First-principles data

According to rev-vdW-DF2//r²SCAN+rVV10, the reaction Ru(PhEt)(Et-chd·H)* + H2 → RuH(PhEt)(Et-chd·H)* + H* (with that H on an atom that held the fragment) on β-Si3N4(0001) with 6.0 OH and 6.0 NH per nm², carrying the product of O-H* + Ru(PhEt)(Et-chd) → O-Ru(PhEt)(Et-chd·H)* (slab cell with a surface area of 1.50 nm²) (remark: not checked against measurements; a lower path may exist; the slab has a lower form) has an activation energy from the adsorbed state of 0.83 eV and a transition-state energy relative to the separated reactants of 0.74 eV.
At the r²SCAN+rVV10 level, the reaction WCl4* + H2 → WHCl3* + HCl on amorphous SiO2 with 4.1 OH per nm² plus the O-WCl4* groups left by O-H* + WCl5 → O-WCl4* + HCl (slab cell with a surface area of 1.45 nm²) (remark: not checked against measurements; one patch of a glass that a learned potential made; the precursor's own reaction is doubtful; the saddle may be that of another motion; the slab has a lower form) shows an activation energy from the adsorbed state of 1.04 eV and a transition-state energy relative to the separated reactants of 0.97 eV.
At the r²SCAN+rVV10 level, the reaction Ru(tmm)(CO)3 → Ru(tmm)(CO)2* + CO* (Ru(tmm)(CO)3 = tricarbonyl(trimethylenemethane)ruthenium) at a full inhibitor layer of butanoic acid (bound by nPrCOOH → C4H7O2* + ½ H2; 5.6 per nm²), less one molecule per cell, on bare TiN(100) (1.78 nm² cell) (remark: not checked against measurements; a higher saddle may lie on the way; from a constrained structure, not a true saddle; its electronic state is in doubt) shows an activation energy from the adsorbed state of 2.44 eV.
At the r²SCAN+rVV10 level, the reaction Ru(cymene)(chd·H)* + H2 → RuH(cymene)* + chd·H2 on amorphous HfO2 with 6.7 OH per nm², carrying the product of O-H* + Ru(cymene)(chd) → O-Ru(cymene)(chd·H)* (1.19 nm² cell) (remark: not checked against measurements; a lower path may exist; an unconfirmed saddle; one patch of a glass that a learned potential made) shows an activation energy from the adsorbed state of 1.24 eV and a transition-state energy relative to the separated reactants of 1.11 eV.
According to RPBE//r²SCAN+rVV10, the reaction Ru(PhEt)(Et-chd) → C16H21Ru* + H* (by C-H scission; Ru(PhEt)(Et-chd) = (1-ethyl-1,4-cyclohexadiene)(ethylbenzene)ruthenium) on pristine Cu(111) (slab cell with a surface area of 1.48 nm²) (remark: r2SCAN+rVV10 missed its lab check on barriers; a lower path may exist) has an activation energy from the adsorbed state of 1.65 eV and a transition-state energy relative to the separated reactants of 2.32 eV.